IrInBi(1 1 0) slab (F-43m), 9.1 Å slab; DFT-LDA; E_surf 0.96 J/m2